Computed values

compound; space group; theory; colour parameter L*; redness (a*); color parameter b*; chroma C*
CaCuAu11; C2/m, No. 12; r²SCAN; 82; 4; 12; 13
IrCuAl2; Cmme, No. 67; r²SCAN; 77; 0.00; 3; 3
La6GeAs2S3; C2/m, No. 12; r2SCAN+rVV10; 58; -1; -5; 6
Sr2UNpN6; C2/m, No. 12; r²SCAN; 66; -1; 7; 7
TmAlSi; Cmcm, No. 63; r²SCAN; 78; 2; -1; 2
Mg3Ag3Ga2; P-62m, No. 189; r²SCAN; 88; -3; -2; 4
YPd2; Cmcm; r²SCAN; 74; -2; 2; 3
CaPdCuP2; I-4m2, No. 119; r²SCAN; 70; 0.00; 3; 3